First-principles data

When iodine on the selenium site (I_Se) (site 2 of 4) in HfZrSn2Se8 [P-3m1, trigonal] (1 out of 24) is calculated with rev-vdW-DF2 (remark: doubtful), the energy of substitution is -0.15 eV.

We ran SevenNet-l3i5 (machine-learned potential) on Te substituting for As in Cs3Li3As2 [R-3m] (1 in 8) and found that its energy of substitution is -1.40 eV.

We ran GGA-PBEsol on iodine on the selenium site (I_Se) in chalcopyrite CuBSe2 (1 out of 16) and found that its energy of substitution is 2.20 eV.

When antimony on the bismuth site (Sb_Bi) in Sc4BBi2 [I4/mmm, tetragonal] (1 out of 10) is calculated with r2SCAN+SOC (remark: doubtful: it includes the strain energy of another functional's geometry), the energy of substitution is -0.60 eV.

We ran MACE-MPA-0 (machine-learned potential) on calcium on the strontium site (Ca_Sr) in SrAuSi [P-3m1, trigonal] (1 out of 18) and found that its energy of substitution is 0.05 eV.

When vanadium on the tantalum site in TaS2 (tantalum disulphide) [R-3m, rhombohedral] (1 out of 8) is calculated with r2SCAN+D3(BJ) (remark: doubtful: it includes the strain energy of another functional's geometry), the energy of substitution is -0.01 eV.

When zinc substituting for boron (next to 1 C) in B6 C1 [R-3m] (1 of 48 replaced) is calculated with SCAN+rVV10 (remark: doubtful: it includes the strain energy of another functional's geometry), the energy of substitution is 3.85 eV.

We ran MACE-MPA-0 (machine-learned potential) on sulfur on the chlorine site (S_Cl) (1-fold site) in diaboleite (H4Pb2CuO4Cl2) (1 out of 4) and found that its energy of substitution is 2.29 eV.

We ran r2SCAN+rVV10 on Cr substituting for Nb (site 2 of 2) in Nb2Mo2S3Se5 [P3m1] (1 in 6) and found that its energy of substitution is 1.24 eV.

When zirconium on the scandium site (Zr_Sc) (8-fold site) in Sc3PtNi2 [P4/mmm, tetragonal] (1 out of 12) is calculated with PET-OMAD-S (machine-learned potential), the energy of substitution is 0.17 eV.

When phosphorus on the arsenic site (P_As) (site 2 of 2) in Ti3Ni4As4 [I-42m, tetragonal] (1 out of 12) is calculated with TM (remark: doubtful: it includes the strain energy of another functional's geometry), the energy of substitution is -0.24 eV.

When vanadium on the bismuth site (site 1 of 3) in nevskite (bismuth monoselenide) (1 out of 18) is calculated with rVV10, the energy of substitution is 0.20 eV.

When gold on the rhodium site (Au_Rh) in V7Rh [Im-3m, cubic] (1 out of 4) is calculated with TM (remark: doubtful: it includes the strain energy of another functional's geometry), the energy of substitution is 1.19 eV.

We ran r²SCAN on platinum on the vanadium site (Pt_V) in tetragonal scheelite bismuth vanadium tetraoxide (1 out of 4) and found that its energy of substitution is 10.28 eV.

When iron on the iridium site (Fe_Ir) in IrAg2Zn5 [C2/m, monoclinic] (1 out of 4) is calculated with r²SCAN, the energy of substitution is 1.13 eV.

When bromine on the oxygen site (Br_O) in lithium niobate-type magnesium titanium trioxide (1 out of 24) is calculated with vdW-DF-C09 (remark: doubtful: it includes the strain energy of another functional's geometry), the energy of substitution is 6.05 eV.